{"compound": "KCdP", "space_group": "P63/mmc", "method": "PBEsol", "electron band mass [mₑ]": 0.04}
{"compound": "RuB", "space_group": "I4_1md, #109", "method": "HSE06", "density of states within about 0.2 eV of the Fermi energy [states/eV per atom]": 0.454, "mean Fermi velocity ⟨vF⟩ [10⁵ m/s]": 3.892}
{"compound": "Pb2Sn3HgS6", "space_group": "Cm", "method": "r2SCAN", "lowest q = 0 optical phonon frequency ν_opt (minus sign if imaginary) [cm⁻¹]": 33.54}
{"compound": "CaCu2Sn2", "space_group": "C2/m, #12", "method": "MACE-MPA-0 (machine-learned potential)", "cell volume per atom [Å³/atom]": 21.8}
{"compound": "orthorhombic tridymite (SiO2)", "space_group": "C222_1, #20", "system": "at 3 GPa", "method": "WC", "calculated band gap [eV]": 5.91, "experiment": "SiO2 (phase not stated) at ambient pressure: band gap = 9.0 eV (indirect)"}
{"compound": "BaGa2SiSe6", "space_group": "P1, #1", "method": "r2SCAN", "cell volume per atom [Å³/atom]": 26.9}
{"compound": "MgCd2HgTe4", "space_group": "P3m1, #156", "method": "r2SCAN", "remark": "doubtful: two programs disagree under PBEsol", "κL along the c axis at 300 K [W/(m K)]": 1.536}
{"compound": "La4SiSeS2", "space_group": "P2/m, #10", "system": "using the Y4SiSeS2 cell parameters", "method": "r2SCAN", "electron-phonon coupling constant λ": 0.265, "electron mean free path at 300 K [nm]": 10.27}
{"compound": "Si2CSn", "space_group": "Fmm2, #42", "system": "ε_biax = -3% in the (010) plane", "method": "PBEsol", "cell volume per atom [Å³/atom]": 17.8}
{"compound": "Pd5CdSe", "space_group": "P4/mmm, #123", "method": "HSE06", "density of states within about 0.2 eV of the Fermi energy [states/eV per atom]": 0.242}
{"compound": "BiO2", "space_group": "C2/c, #15", "system": "-2.4% uniaxial deformation along [100], cell otherwise fixed", "method": "r2SCAN", "E(ε) − E(0) [meV/atom]": 5.338, "uniaxial stress (tension positive) [GPa]": -5.133}
{"compound": "ZrSn2Te6", "space_group": "P-31m, #162", "method": "r2SCAN+rVV10", "remark": "doubtful: it relaxed to a cell whose proportions differ from the given one's by over 8%", "lowest q = 0 optical phonon frequency ν_opt (minus sign if imaginary) [cm⁻¹]": 19.06}